First-principles data

With DFT (r2SCAN), we obtain for a neutral Cu vacancy in CuAlF6 (R-3) (32-atom cell, from the pure elements) a defect formation energy of 10.33 eV.
With DFT (r2SCAN), we obtain for a neutral Ba vacancy (site 1 of 2) in Ba3CaSe4 (P4/mmm) (32-atom cell) (remark: doubtful: the moment doesn't fit the electron count, so bands are partly filled on this k-mesh) a total spin magnetic moment of the cell of 1.486 μ_B and a highest spin moment of any atom of 0.135 μ_B.
Calculations on a neutral Y-on-Au antisite defect in Ag1 Al1 Au1 Y1 (F-43m, no. 216) (32-atom cell, from the pure elements) with hybrid DFT (HSE06) (remark: doubtful: it includes the strain energy of another functional's geometry) yield a defect formation energy of 2.23 eV.
Calculations on B on the C site (site 1 of 3) in C5 O1 Zr6 (C2/m, no. 12) (1 in 20) with DFT (r2SCAN) yield an energy of substitution of 1.13 eV.
With r2SCAN+rVV10, we obtain for Ni4 Re1 (I4/m, no. 87) an atomic volume of 11.1 A^3/atom.
With DFT (PBEsol), we obtain for As4 Be1 Cd1 Sn2 (I-42m, no. 121) a formation energy from the elements of -0.12 eV per atom.
With hybrid DFT (HSE06), we obtain for Mn on the Cu site (site 1 of 4) in Au2 Cu4 Pd1 Sn5 (P3m1, no. 156) (1 in 12) (remark: doubtful) an energy of substitution of 0.19 eV.
Calculations on a neutral H interstitial in MgAg2Cu (I-4m2) (36-atom cell) with r2SCAN+SOC yield a N(E) within ~0.4 eV of E_F of 0.266 states/eV per atom.
Calculations on the (10-10) surface plane of Au1 Bi2 Cs3 Rb2 (R-3m, no. 166) (9.1 Å film) with PET-OMat-S (machine-learned potential) yield a specific surface energy of 0.19 J/m2.
With HSEsol, we obtain for a (110) film of SrTcO3 (about 10 Å thick (on the ordered crystal's own axes), with Se for the outermost O) an E_vac − E_VBM of 4.93 eV.
With DFT (r2SCAN), we obtain for Mg5 Sr1 (P6/mmm, no. 191) a N(E) within ~0.4 eV of E_F of 0.513 states/eV per atom.
Calculations on the (001) surface plane of N3 Y2 Zr2 (C2/m, no. 12) (16.6 Å film) with LDA (VWN) (remark: doubtful: it includes the strain energy of another functional's geometry) yield a specific surface energy of 1.94 J/m2.
Calculations on Co10 Mo2 Rh1 Ru1 W2 (Imm2, no. 44) with DFT (r2SCAN) (remark: doubtful: it includes the strain energy of another functional's geometry) yield a formation energy from the elements of 0.07 eV per atom.
Calculations on Si on the C site (next to 3 Nb and 3 V) in C3 Nb4 Ta1 V1 (P3m1, no. 156) (1 in 12) with DFT (r2SCAN) yield a N(E) within ~0.4 eV of E_F of 0.471 states/eV per atom.
Calculations on In substituting for Nb in Nb3Te4 (P63/m) (1 in 18) with TM (remark: doubtful: it includes the strain energy of another functional's geometry) yield an energy of substitution of 2.30 eV.
Calculations on the (110) surface plane of In4 Pt1 Sr1 (Cmcm, no. 63) (13.2 Å film) with r2SCAN+SOC yield a workfunction of 3.53 eV.
Calculations on the (11-20) surface plane of C40 niobium disilicide (P6422, no. 181) (8.7 Å film) with DFT (LDA) (remark: doubtful: it includes the strain energy of another functional's geometry) yield a specific surface energy of 2.41 J/m2.
With hybrid DFT (HSE06), we obtain for Ag on the Cu site (site 4 of 4) in Al4 Cu4 Mo3 (Cm, no. 8) (1 in 12) an energy of substitution of 0.90 eV.
Calculations on FeSi (Pm-3m) with DFT (r2SCAN) yield a N(E) within ~0.4 eV of E_F of 0.456 states/eV per atom.
With hybrid DFT (HSE06), we obtain for Ag on the Zn site in Ga3 In1 Zn1 (P1, no. 1) (1 in 5) (remark: doubtful: it includes the strain energy of another functional's geometry) an energy of substitution of -0.11 eV.
With hybrid DFT (HSE06), we obtain for the (11-20) surface of Au6CuSn12 (R-3) (12.1 Å film) a workfunction of 4.13 eV.
Calculations on Ba1 Na2 Se4 Si1 (I-42m, no. 121) with DFT (PBEsol) yield a hole effective mass (harmonic mean over directions) of 0.962 m_0, an elastic stiffness coefficient c11 of 58.28 GPa, an elastic stiffness coefficient c12 of 17.11 GPa, an elastic stiffness coefficient c13 of 17.52 GPa and an elastic stiffness coefficient c33 of 46.45 GPa.
With LAK, we obtain for the (110) surface of KHfO3 (C2/c) (7.7 Å film) an electron affinity (EA) of 0.95 eV.
Calculations on the (100) surface plane of Ba1 Si1 Sr1 (Pnma, no. 62) (12.6 Å film) with HISS+SOC yield an E_vac − E_VBM of 1.96 eV.
With DFT (r2SCAN), we obtain for a neutral Al-on-Te antisite defect (site 2 of 2) in Al2 Sr1 Te4 (Cccm, no. 66) (28-atom cell) a total spin magnetic moment of the cell of 1 μ_B and a highest spin moment of any atom of 0.233 μ_B.
Calculations on Re on the Ta site in 6H-Ba4Ta2O9 (P63/m, no. 176) (1 in 4) with DFT (r2SCAN) yield a unit-cell parameter a of 6.073 angstrom, a c-axis lattice parameter of 16.50 angstrom, a ⟨d_NN⟩ (dopant site, 3-fold coordination) of 1.886 angstrom and a per-atom volume change ΔV/V_0 of -0.863 %.
With hybrid DFT (HSE06), we obtain for a neutral Co-on-Rh antisite defect in Co3 N1 Rh1 (Pm-3m, no. 221) (40-atom cell) a total spin magnetic moment of the cell of 55.53 μ_B and a highest spin moment of any atom of 2.100 μ_B.
With LAK, we obtain for the (110) surface plane of radium telluride (RaTe) (Fm-3m, no. 225) (12.6 Å film) an electron affinity (EA) of 2.33 eV.
Calculations on Pd on the Co site in Al5 Co1 Ta1 (P4/mmm, no. 123) (1 in 4) with DFT (PBEsol) yield a N(E) within ~0.4 eV of E_F of 0.495 states/eV per atom.
Calculations on Al on the C site (site 1 of 3) in C3 Ge1 Si12 (Cm, no. 8) (1 in 6) with hybrid DFT (HSE06) yield a N(E) within ~0.4 eV of E_F of 0.089 states/eV per atom.
Calculations on Si substituting for P (site 5 of 5) in In8P5As3 (P3m1) (1 in 15) with GAM yield a calculated HOMO-LUMO energy gap ΔE_HL of 0.000 eV.
Calculations on a neutral C-site vacancy (site 1 of 2) in C1 N2 Nb2 Ta1 (P3m1, no. 156) (48-atom cell) with HSE03 yield a N(E) within ~0.4 eV of E_F of 0.271 states/eV per atom.